Computed values

According to r²SCAN, the Ni 2p core level of Ni [Fm3̄m] (reference: NiAl, in space group 221) has an EB referred to the Fermi level of 852.20 eV, a core-level shift (CLS) of -0.60 eV, a core-level shift excluding final-state screening of 0.21 eV and a BE shift due to core-hole screening of -0.81 eV.
According to r²SCAN, the Pd 3d core level of PdAsS [P2₁3] (reference: palladium, in space group 225) has an EB referred to the Fermi level of 336.60 eV, a core-level shift (CLS) of 1.52 eV, a core-level shift excluding final-state screening of 1.28 eV and a BE shift due to core-hole screening of 0.23 eV.
At the r²SCAN level, the Y 3d core level of YCuSb2 [P4/nmm] (reference: yttrium, in space group 194) shows an EB referred to the Fermi level of 156.69 eV, a core-level shift (CLS) of 0.89 eV, a core-level shift excluding final-state screening of 0.66 eV and a BE shift due to core-hole screening of 0.23 eV.
According to HSE, the In 3d5/2 core level of phi-AgIn₂ has an EB referred to the Fermi level of 441.39 eV.
At the r²SCAN level, the S 2p core level of luzonite Cu₃AsS₄ (reference: 2H-TaS2, in space group 194) shows an EB referred to the Fermi level of 162.25 eV, a core-level shift (CLS) of 1.44 eV, a core-level shift excluding final-state screening of 1.45 eV and a BE shift due to core-hole screening of -0.01 eV.
At the HSE level, the Sb 3d5/2 core level of full-Heusler YPd₂Sb shows an EB referred to the Fermi level of 525.64 eV.
According to r²SCAN, the Bi 4f core level of HgSn₂Bi₂ [I4/mmm] (reference: bismuth, in space group 166) has an EB referred to the Fermi level of 156.90 eV, a core-level shift (CLS) of -0.10 eV, a core-level shift excluding final-state screening of 0.17 eV and a BE shift due to core-hole screening of -0.27 eV.
According to r²SCAN, the Pd 3d core level of Pd₃Ag₂As₂ [C2/m] (reference: palladium, in space group 225) has an EB referred to the Fermi level of 336.29 eV, a core-level shift (CLS) of 1.21 eV, a core-level shift excluding final-state screening of 0.60 eV and a BE shift due to core-hole screening of 0.61 eV.
According to r²SCAN, the B 1s core level of W₂CoB₂ [Immm] (reference: ZrB2, in space group 191) has an EB referred to the Fermi level of 188.15 eV, a core-level shift (CLS) of 0.25 eV, a core-level shift excluding final-state screening of 0.37 eV and a BE shift due to core-hole screening of -0.12 eV.
At the HSE level, the Ge 3d5/2 core level of ScGe [Cmcm] shows an EB referred to the Fermi level of 28.51 eV.
According to r²SCAN, the Cu 2p core level of Cu₃Si [Pmm2] (reference: copper, in space group 225) has an EB referred to the Fermi level of 933.35 eV, a core-level shift (CLS) of 0.65 eV, a core-level shift excluding final-state screening of 0.68 eV and a BE shift due to core-hole screening of -0.03 eV.
At the r²SCAN level, the Hf 4f core level of HfTi₃N₄ [Pm3̄m] (reference: hafnium, in space group 194) shows an EB referred to the Fermi level of 14.61 eV, a core-level shift (CLS) of 0.41 eV, a core-level shift excluding final-state screening of -0.07 eV and a BE shift due to core-hole screening of 0.48 eV.